DFT results

A surface Co atom (bonded to 7 Si, and to C of the adsorbate; 0.4 Å below the adsorbate-free surface's top heavy atom) beside reacted EtCOOH (split into C3H5O (on Co and Si) and OH (on Si)) on clean Si-Co-Si trilayer-terminated CoSi₂(111) (at a coverage of 0.91/nm²) was studied in r2SCAN ΔSCF on r2SCAN+rVV10 geometries (remark: its lab check passed, but had no case like this; its calibration, in a metal, may not carry over; other products may be lower), where its Co 2p3/2 core-level binding energy (CLBE, Fermi-level reference, aligned to one measured peak) equals 778.94 eV.

A surface Co atom (bonded to H and 9 Co, and to Si of the adsorbate; 0.1 Å above the adsorbate-free surface's top heavy atom; one of 2 alike) beside reacted SiH2Cl2 (split into Cl2Si (on Co) and 2 × H (on Co)) on clean Co(0001) surface (at a coverage of 1.19/nm²) was studied in RPBE ΔSCF on r2SCAN+rVV10 geometries (remark: its lab check passed, but had no case like this; its calibration, in a metal, may not carry over; other products may be lower; about the mean of a spin-split line), where its Co 2p3/2 core-level binding energy (CLBE, Fermi-level reference, aligned to one measured peak) equals 778.33 eV.